First-principles data

La2Cu4Ga3Sn (C222), Si substituting for Ga (5-fold site), 1 in 9
functional: HISS
density of electronic states g(E) within roughly 0.4 eV on either side of the Fermi level: 0.384 states/eV per atom

orthorhombic PdNiIn₄ (Fmmm, no. 69), substitutional Zn impurity at the In site, 1 of 16 replaced
functional: r²SCAN
density of electronic states g(E) within roughly 0.4 eV on either side of the Fermi level: 0.419 states/eV per atom

NaCl-type tin arsenide
functional: GGA-PBEsol
density of electronic states g(E) within roughly 0.4 eV on either side of the Fermi level: 0.354 states/eV per atom

monoclinic NiAgS₄ (P2/c, no. 13), neutral Ni antisite on the Ag site, calculated in a cell of 24 atoms
functional: AM05
density of electronic states g(E) within roughly 0.4 eV on either side of the Fermi level: 0.498 states/eV per atom

tetragonal Y₂Sc₄Ge₃O₂ (I4/mmm, no. 139), neutral Ge vacancy (8-fold site), calculated in a cell of 33 atoms
functional: r2SCAN+rVV10
density of electronic states g(E) within roughly 0.4 eV on either side of the Fermi level: 0.602 states/eV per atom

rhombohedral Ca₂LaN₂ (R3̄m, no. 166), neutral La vacancy, calculated in a cell of 35 atoms
functional: MS-PBEl
remark: doubtful: the average over energy may be far from the value at the Fermi level itself, and can even change the other way
density of electronic states g(E) within roughly 0.4 eV on either side of the Fermi level: 0.238 states/eV per atom

Nb2RhAu2 (Immm), neutral Nb-on-Au antisite, 35-atom cell
functional: HSE
density of electronic states g(E) within roughly 0.4 eV on either side of the Fermi level: 0.545 states/eV per atom

tetragonal RuIr₆Ga (P4/mmm, no. 123), substitutional Hg impurity at the Ga site, 1 of 4 replaced
functional: HSE12s
density of electronic states g(E) within roughly 0.4 eV on either side of the Fermi level: 0.491 states/eV per atom

rhombohedral TiTaCo₃Cu (R3m, no. 160), substitutional Mn impurity at the Ti site, 1 of 4 replaced
functional: HSE
density of electronic states g(E) within roughly 0.4 eV on either side of the Fermi level: 0.496 states/eV per atom
electron spin polarization in an energy window around EF: 3.97 %
cell spin magnetic moment: 16.43 μ_B
max. atomic spin moment ms: 3.898 μ_B

tetragonal PdAl₅ (I4/mcm, no. 140), substitutional Sn impurity at the Al site (9-fold site), 1 of 40 replaced
functional: BEEF-vdW
density of electronic states g(E) within roughly 0.4 eV on either side of the Fermi level: 0.278 states/eV per atom

tetragonal RhPb₂ (I4/mcm, no. 140)
functional: DFT-LDA
density of electronic states g(E) within roughly 0.4 eV on either side of the Fermi level: 0.580 states/eV per atom

ScZr2Zn3 (P4/mmm)
functional: vdW-DF3-opt1
density of electronic states g(E) within roughly 0.4 eV on either side of the Fermi level: 0.778 states/eV per atom